Calculated properties

1. wurtzite GaN (space group P6_3mc), B–Cd defect pair (B_Ga–Cd_Ga), C1 geometry, q = -1: PBEsol at r2SCAN's lattice defect bond length d_B-N (shortest) 1.580 Å